Computed values

CaZn₂Si₄As₆ in P3; r2SCAN, of the electrons alone, at long wavelengths; birefringence δ 0.515; refractive index (RI) 3.379